Computed values

## gaseous Mo(NCMe)2, name: bis(acetonitrile)molybdenum
binary-encounter-Bethe (BEB) theory on G0W0 levels//ωB97X-D3(BJ) results
remark: not checked against measurements
electron-impact ionization rate constant (Maxwellian EEDF, T_e = 2 eV): 1.1e-15 m³/s
electron-impact ionization rate constant (Maxwellian EEDF, T_e = 3 eV): 6.8e-15 m³/s
electron-impact ionization rate constant (Maxwellian EEDF, T_e = 5 eV): 3.5e-14 m³/s
electron-impact ionization rate constant (Maxwellian EEDF, T_e = 10 eV): 1.6e-13 m³/s

## gaseous YEtCl2, name: dichloro(ethyl)yttrium
binary-encounter-Bethe (BEB) theory on G0W0 levels//ωB97X-D3(BJ) results
remark: not checked against measurements
electron-impact ionization rate constant (Maxwellian EEDF, T_e = 2 eV): 5.3e-16 m³/s
electron-impact ionization rate constant (Maxwellian EEDF, T_e = 3 eV): 4.3e-15 m³/s
electron-impact ionization rate constant (Maxwellian EEDF, T_e = 5 eV): 2.7e-14 m³/s
electron-impact ionization rate constant (Maxwellian EEDF, T_e = 10 eV): 1.3e-13 m³/s

## gaseous PCl2(NEt2), name: dichloro(diethylamino)phosphine
binary-encounter-Bethe (BEB) theory on G0W0 levels//ωB97X-D3(BJ) results
remark: not checked against measurements
electron-impact ionization rate constant (Maxwellian EEDF, T_e = 2 eV): 5.5e-16 m³/s
electron-impact ionization rate constant (Maxwellian EEDF, T_e = 3 eV): 4.7e-15 m³/s
electron-impact ionization rate constant (Maxwellian EEDF, T_e = 5 eV): 3.2e-14 m³/s
electron-impact ionization rate constant (Maxwellian EEDF, T_e = 10 eV): 1.7e-13 m³/s

## gaseous GaH2(NHtBu), name: (tert-butylamido)dihydridogallium
binary-encounter-Bethe (BEB) theory on G0W0 levels//ωB97X-D3(BJ) results
remark: not checked against measurements
electron-impact ionization rate constant (Maxwellian EEDF, T_e = 2 eV): 4.3e-16 m³/s
electron-impact ionization rate constant (Maxwellian EEDF, T_e = 3 eV): 3.5e-15 m³/s
electron-impact ionization rate constant (Maxwellian EEDF, T_e = 5 eV): 2.4e-14 m³/s
electron-impact ionization rate constant (Maxwellian EEDF, T_e = 10 eV): 1.2e-13 m³/s

## gaseous HfOF2, name: difluorooxohafnium
binary-encounter-Bethe (BEB) theory on G0W0 levels//ωB97X-D3(BJ) results
remark: not checked against measurements
electron-impact ionization rate constant (Maxwellian EEDF, T_e = 2 eV): 1.1e-16 m³/s
electron-impact ionization rate constant (Maxwellian EEDF, T_e = 3 eV): 1.1e-15 m³/s
electron-impact ionization rate constant (Maxwellian EEDF, T_e = 5 eV): 8.3e-15 m³/s
electron-impact ionization rate constant (Maxwellian EEDF, T_e = 10 eV): 4.8e-14 m³/s

## gaseous hfac, name: the neutral radical of the hexafluoroacetylacetonato ligand
binary-encounter-Bethe (BEB) theory on Hartree-Fock orbitals with an ωB97M-V threshold results
remark: not checked against measurements
electron-impact ionization rate constant (Maxwellian EEDF, T_e = 2 eV): 3.9e-17 m³/s
electron-impact ionization rate constant (Maxwellian EEDF, T_e = 3 eV): 5.4e-16 m³/s

## gaseous CoCp(C2Me2)(CO), name: (2-butyne)(carbonyl)(cyclopentadienyl)cobalt
binary-encounter-Bethe (BEB) theory on G0W0 levels//ωB97X-D3(BJ) results
remark: not checked against measurements
electron-impact ionization rate constant (Maxwellian EEDF, T_e = 2 eV): 1.4e-15 m³/s
electron-impact ionization rate constant (Maxwellian EEDF, T_e = 3 eV): 8.2e-15 m³/s
electron-impact ionization rate constant (Maxwellian EEDF, T_e = 5 eV): 4.4e-14 m³/s
electron-impact ionization rate constant (Maxwellian EEDF, T_e = 10 eV): 2.1e-13 m³/s

## gaseous TeI2, name: tellurium diiodide
binary-encounter-Bethe (BEB) theory on G0W0 levels//ωB97X-D3(BJ) results
remark: not checked against measurements
electron-impact ionization rate constant (Maxwellian EEDF, T_e = 2 eV): 1.3e-15 m³/s
electron-impact ionization rate constant (Maxwellian EEDF, T_e = 3 eV): 8.1e-15 m³/s
electron-impact ionization rate constant (Maxwellian EEDF, T_e = 5 eV): 4.1e-14 m³/s
electron-impact ionization rate constant (Maxwellian EEDF, T_e = 10 eV): 1.6e-13 m³/s

## gaseous NbI3, name: niobium triiodide
binary-encounter-Bethe (BEB) theory on G0W0 levels//ωB97X-D3(BJ) results
remark: not checked against measurements
electron-impact ionization rate constant (Maxwellian EEDF, T_e = 2 eV): 1.4e-15 m³/s
electron-impact ionization rate constant (Maxwellian EEDF, T_e = 3 eV): 9.2e-15 m³/s
electron-impact ionization rate constant (Maxwellian EEDF, T_e = 5 eV): 4.9e-14 m³/s
electron-impact ionization rate constant (Maxwellian EEDF, T_e = 10 eV): 2.1e-13 m³/s

## gaseous Ru(CO)4(py), name: tetracarbonyl(pyridine)ruthenium
binary-encounter-Bethe (BEB) theory on G0W0 levels//ωB97X-D3(BJ) results
remark: not checked against measurements
electron-impact ionization rate constant (Maxwellian EEDF, T_e = 2 eV): 1.4e-15 m³/s
electron-impact ionization rate constant (Maxwellian EEDF, T_e = 3 eV): 8.1e-15 m³/s
electron-impact ionization rate constant (Maxwellian EEDF, T_e = 5 eV): 4.4e-14 m³/s
electron-impact ionization rate constant (Maxwellian EEDF, T_e = 10 eV): 2.1e-13 m³/s

## gaseous TiFCl2, name: dichlorofluorotitanium
binary-encounter-Bethe (BEB) theory on Hartree-Fock orbitals with an ωB97M-V threshold results
remark: not checked against measurements
electron-impact ionization rate constant (Maxwellian EEDF, T_e = 2 eV): 1.3e-16 m³/s
electron-impact ionization rate constant (Maxwellian EEDF, T_e = 3 eV): 1.4e-15 m³/s
electron-impact ionization rate constant (Maxwellian EEDF, T_e = 5 eV): 1.1e-14 m³/s
electron-impact ionization rate constant (Maxwellian EEDF, T_e = 10 eV): 6.2e-14 m³/s

## gaseous GeCl3(NiPr2), name: trichloro(diisopropylamino)germane
binary-encounter-Bethe (BEB) theory on G0W0 levels//ωB97X-D3(BJ) results
remark: not checked against measurements
electron-impact ionization rate constant (Maxwellian EEDF, T_e = 2 eV): 5.9e-16 m³/s
electron-impact ionization rate constant (Maxwellian EEDF, T_e = 3 eV): 5.5e-15 m³/s
electron-impact ionization rate constant (Maxwellian EEDF, T_e = 5 eV): 4e-14 m³/s
electron-impact ionization rate constant (Maxwellian EEDF, T_e = 10 eV): 2.2e-13 m³/s